First-principles data

According to a mean-field microkinetic model on RPBE//rev-vdW-DF2 (worse than guessing on published processes), thermal atomic layer deposition of Mo on Mo(110) from MoF₆ and N₂H₄, with MoF₆ dosed first (doses: 10 Pa for 2 s then 100 Pa for 10 s, with 5 s purges) (remark: this model missed its lab check; saturation is unsure, as dense layers rebuild the surface; no growth of Mo; that may be false, as this functional puts deposition too far uphill) has a net Mo GPC at 300 °C of 0.00 atoms/nm².
At the DFT (r2SCAN) level, a Ga atom (bonded to 4 O; 3.94 Å from the defect) at interstitial H (charge -1; as H on metal; nearest metals Ga at 1.5 Å, Ga at 2.5 Å, Zn at 2.8 Å, Ga at 3.3 Å and Ga at 3.4 Å) in a-InGaZnO₄ at a low density of 5.53 g/cm³ (remark: such values missed their lab check; a learned potential made the glass; usually not the lowest form at this charge; includes a lasting rearrangement of the glass) shows a NQCC C_Q for Ga-71 of -19.9 MHz and an EFG asymmetry parameter η of 0.01.
According to HSE06-D3(BJ)//r²SCAN+rVV10, the etch step (*O)2SiF2 + CF2(g) → (*O)SiF2-CF2-*O (CF2 inserting into the Si-O back bond; once the site has reacted with 1 HF) on low-cristobalite SiO₂(101) surface with 4.9 F per 100 Å² (1.63 nm² cell) (remark: not checked against measurements) has an E_ads = E(surface + reactant) − E(surface) − E(reactant) of -0.19 eV, a ΔE_rxn from isolated reactants to product of -0.78 eV and a reaction energy at the most favourable site found (product relative to separated reactants) of -0.87 eV.
According to PBE0-D3(BJ), the gas-phase reaction Hf(MeCp)2Me(OMe) → Hf(MeCp)Me(OMe) + MeCp (remark: not checked against measurements) has a bond dissociation enthalpy at 298 K of 377.5 kJ mol⁻¹ and a reaction entropy ΔSr (298 K, 1 bar) of 240 J/(mol K).
At the r²SCAN+rVV10 level, an inhibitor layer of 2,2,6,6-tetramethyl-3,5-heptanedione (enol) (bound by Hthd + OH* → C11H19O2* + H2O) on amorphous Al2O3 with 7.2 OH per nm² (1.11 nm² cell) (remark: this method missed its lab check on layers' densities and losses; one patch of a glass that a learned potential made; the slab has a lower form) shows a stepwise reaction energy per added molecule for a coverage increase from 0 to 0.9 molecules/nm² of -0.89 eV, a stepwise reaction energy per added molecule for a coverage increase from 0.9 to 1.8 molecules/nm² of -0.83 eV and a stepwise reaction energy per added molecule for a coverage increase from 1.8 to 2.7 molecules/nm² of 3.29 eV.
At the hybrid DFT (HSE06) level, C on O's site next to interstitial H in monoclinic HfO2 in P21/c (on the O site with 4 Hf neighbours at a mean 2.20 Å, net spin 1 μB at charge -2 and 0 μB at charge -3) (remark: one charge is never the lowest (negative U); the pair isn't bound at some charges) shows a total mass-weighted distortion ΔQ (-2/-3) of 2.49 amu^½ Å and a largest single-atom relaxation between charge states -2 and -3 of 0.10 angstrom.
According to PBEsol ΔSCF on r²SCAN+rVV10 geometries, a surface Al atom (bonded to 3 N, and to Cl of the adsorbate; 0.1 Å above the adsorbate-free surface's top heavy atom) beside reacted SiCl4 (split into Cl3Si (on Al and N) and Cl (on Al)) on bare AlN(10-10) (coverage 1.08 per nm²) (remark: its lab check passed, but had no case like this; its calibration, in a metal, may not carry over; other products may be lower) has a binding energy Eb of the aluminum 2p3/2 level with respect to the vacuum level of the surface without adsorbates (calibrated to one measured line) of 78.59 eV.
According to ωB97X-D3(BJ), gaseous InH2(NMe2)⁻ (doublet, anion of: (dimethylamido)dihydridoindium) has a q_Hirshfeld(In) of -0.06 e, a Hirshfeld charge on each terminal H atom bonded to the central In of -0.22 e, a net Hirshfeld charge on the dimethylamide ligand of -0.50 e, a net Hirshfeld spin population at the In site of 0.75, a Hirshfeld spin population on each terminal H atom bonded to the central In of 0.07 and a NMe2 Hirshfeld spin population of 0.12.
According to optB88-vdW//rev-vdW-DF2, the reaction HI* + F* → HF* + I* on Ru(0001) (remark: not checked against measurements) has a surface reaction energy ΔE, each adsorbate in its own cell of -1.54 eV.
At the RPBE on rescaled r²SCAN geometries level, an unsupported nanowire of diameter 0.46 nm with its axis along [100], made of Al₃Sc in Pm-3m (4 atoms per repeat, as Al3Sc) shows a density of states at the Fermi level of 1.22 states/(eV atom).
According to rev-vdW-DF2, the band of the bend of SiH bonded to Cl and two Si (the higher in wavenumber of 2 such; one mode per cell) at the reacting site before the step Cl* + H* → HCl(g) (with one atom from each of two neighbouring top atoms that aren't dimerised (SiH-Cl and SiH-H); each site atom also has an outer H) on otherwise H-passivated Si(001)-(2×1) surface (2.4 nm² cell) has a wave number (harmonic) of 736 cm⁻¹.
According to PBE0-D3(BJ)//ωB97X-D3(BJ), the gas-phase dissociative electron attachment e⁻ + SnHBr3 → SnBr3⁻ + H (remark: not checked against measurements) has a thermodynamic threshold energy at 0 K of -1.25 eV.